First-principles data

r2SCAN meta-GGA run on amorphous In-Ga oxide (In:Ga = 1:2), Ga atom (bonded to 5 O; 3.81 Å from the defect) at an O vacancy holding one H (charge +1; as H on metal; the missing O was bonded to 1 In and 3 Ga; nearest metals Ga at 1.9 Å, Ga at 1.9 Å, Ga at 2.4 Å, In at 2.7 Å and Ga at 3.2 Å) (remark: such values missed their lab check; a learned potential made the glass) finished: quadrupole interaction constant C_Q of the ⁷¹Ga nucleus = -22.2 MHz, EFG asymmetry parameter η = 0.45